First-principles data

Compound; Method; Remark; Activation energy from the adsorbed reactant [eV]
the reaction CH3NH* → CH3N* + H* on Mo(110); rev-vdW-DF2; this method missed its lab check; 0.37
the reaction cyclo[C(CHCH3)CCHCHCH]* → cyclo[C(CHCH2)CCHCHCH]* + H* on Ru(10-15); RPBE//rev-vdW-DF2; -; 0.40